First-principles data

When the reaction of [Ge(OH)₄] with C₆H₈O₇ in water to give [Ge(C₆H₆O₇)(OH)₂(H₂O)] and H₂O (ligand, in any protonation state: citrate) is calculated with PBE0-D3(BJ)/SMD//B3LYP-D4 with no outer waters (remark: not checked against measurements, and ωB97M-V/SMD's mean absolute error on binding constants is 8.1 log units), the decimal logarithm of the equilibrium constant K at 25 °C is -1.3.